crystal; space group; system; theory; remark; result; observed
CN₂TaTi₂; #59; -; r2SCAN meta-GGA; -; magnetization M 0.00 μ_B/atom; -
SiTe₃Y; #148; Hᵢ defect; r²SCAN+rVV10, against HSE06's band edges; -; "E_C − E_D 0.68 eV; acceptor ionization energy ΔE_A from the valence band edge 0.92 eV; deepest defect level measured from the nearest band edge 0.68 eV; ΔE_form(H_i, q = +1) at the VBM 0.76 eV"; -
Ru₇TaTi₆; #148; -; r2SCAN meta-GGA; -; formation energy per atom -0.79 eV atom⁻¹; -
GeTeTh; #44; -; r2SCAN meta-GGA; -; "mass per unit volume 8.70 g/cm3; energy above the convex hull of competing phases -99 meV/atom; cohesive energy per atom 5.17 eV atom⁻¹; density of states at the Fermi energy 0.06 per eV per atom"; GeTeTh (tetragonal): density 8.97 g/cm³ (powder, X-ray density)
Al₄ErGe₂Ni; #166; -; DFT-LDA; -; "mass per unit volume 5.69 g/cm3; energy above the convex hull of competing phases -35 meV/atom; density of states at the Fermi energy 0.19 per eV per atom"; -
BiO₄Sc; #109; (100) surface; HSE06, as a correction to r²SCAN+rVV10; -; "ionization energy (HSE06) 8.61 eV; HSE06 electron affinity of the most stable surface 7.22 eV"; -
LiNi₅Sn₃; #63; (201) surface, no spin; r2SCAN meta-GGA; perhaps lowered by a distortion; E_surf 0.98 J/m2; -
NiZn₂; #194; -; r2SCAN meta-GGA; -; formation energy per atom -0.14 eV atom⁻¹; -